formula	case	functional	remark	quadrupole coupling C_Q of ¹⁷O [MHz]	field-gradient asymmetry η
InGaZnO4 (amorphous, quench rate = 3 K/ps)	O atom (bonded to 3 In and 1 Ga; 2.94 Å from the defect) at an O vacancy (charge +2; the missing O was bonded to 1 In, 1 Ga and 2 Zn; nearest metals Zn at 2.1 Å, Zn at 2.3 Å, In at 2.5 Å, Zn at 3.0 Å and Ga at 3.1 Å)	r2SCAN	such values missed their lab check; a learned potential made the glass; includes a lasting rearrangement of the glass	3.33	0.71